Computed values

| formula | space group | case | functional | remark | electron affinity [eV] | experiment |
|---|---|---|---|---|---|---|
| (100)-oriented Ba2OHI surface | C2/m, No. 12 | 18.2 Å film | DFT-PBEsol | - | 1.48 | - |
| (110)-oriented Cs2NaCrF6 surface | Fm-3m, No. 225 | 6.1 Å film | LDA+U | - | 2.26 | - |
| Ba2MgF6 | - | (100) film, about 8 Å thick (on the ordered crystal's own axes), with Br for the outermost F | HISS | - | 1.84 | - |
| (010)-oriented Mg2Cd2STe3 surface | Cm, No. 8 | 8.9 Å film | HISS | - | 3.35 | - |
| ScClI2 | C2/m | sheet, 2 layers | HSE06+D3 | - | 3.63 | - |
| (100)-oriented LuAgTe2 surface | P-421m, No. 113 | 6.9 Å film | WC | - | 3.88 | - |
| SnGeSSe | P21/m, No. 11 | nanosheet, 1 layer | HSE06@PBE | - | 3.61 | - |
| (11-20)-oriented HgZn3S3Se surface | R3m, No. 160 | 3.9 Å film | DFT-HSE06 | - | 3.38 | - |
| SrZnCl4 | I41/a | (001) surface, 14.3 Å film | DFT-r2SCAN | - | 2.71 | - |
| CaMgP2Se6 | - | neutral Mg_Se in a sheet, 30-atom cell | DFT-HSE06 | doubtful | 4.25 | - |
| GeSb2Te4 | R3m, No. 160 | nanosheet, 2 layers | DFT-r2SCAN | doubtful | 5.14 | - |
| (100)-oriented Ta2NbO6 surface | P42/mnm, No. 136 | 9.9 Å film | DFT-r2SCAN | - | 4.69 | - |
| (010)-oriented orthorhombic-I HfO2 surface | Pbca, No. 61 | 15.0 Å film | HISS+SOC | - | 2.68 | HfO2 (phase not stated): electron affinity 2.7 eV |
| (100)-oriented Cs3TaO4 surface | I-42m, No. 121 | 6.1 Å film | DFT-HSE06 | - | 0.75 | - |
| SnGe3 | R3m | (11-20) surface, 8.3 Å film, hydrogen-capped | DFT-PBEsol | - | 3.72 | - |
| (100)-oriented BeHg3Te4 surface | I-42m, No. 121 | 12.6 Å film | DFT-PBEsol | doubtful: the cells may differ in a second way, such as a distortion that only some of them made, so their differences needn't come from the stated change | 4.28 | - |
| (100)-oriented LiBaGaP2 surface | C2/m, No. 12 | 16.2 Å film | DFT-r2SCAN | - | 2.62 | - |
| YTeBr | Pmmn, No. 59 | nanosheet, 1 layer | rVV10 | - | 4.24 | - |
| LaHBr2 | P63/mmc | sheet, 2 layers | HSE06+D3 | - | 2.72 | - |
| (100)-oriented Ba2MgBi2 surface | Cmc21, No. 36 | 7.5 Å film | DFT-HSE06 | - | 3.17 | - |
| Cs3Ag2Cl3Br2 | I4/mmm | (100) surface, 10.2 Å film | DFT (LDA) | - | 2.98 | - |
| (010)-oriented Cs2BeO2 surface | C2/m, No. 12 | 5.9 Å film | DFT-HSE06 | - | 0.81 | - |
| (010)-oriented CuAl2Se3I surface | Cm, No. 8 | 5.8 Å film | r2SCAN+D3(BJ)-ATM | - | 4.59 | - |
| (010)-oriented TlHgCl3 surface | Pnma, No. 62 | 8.6 Å film | HISS | - | 3.21 | - |